* Be₂Al₂Si₂P₃N₃ (P1): r²SCAN+D3(BJ) (remark: doubtful: it includes the strain energy of another functional's geometry) BeAlSiN₃–BeAlSiP₃ mixing energy (Cc endmembers as reference) 274.7 meV/atom